First-principles data

| Formula | Space group | Functional | Imaginary dielectric function ε2 (interband only) at 3 eV | Imaginary dielectric function ε2 (interband only) at 5 eV |
|---|---|---|---|---|
| Sr3Zn9Al2 | Immm | r2SCAN meta-GGA | 10 | 4.1 |